{"formula": "BaLaCuS3", "sg": "Cmcm", "xc": "DFT (r2SCAN)", "energy of the cheapest swap of two unlike atoms [eV]": 1.20}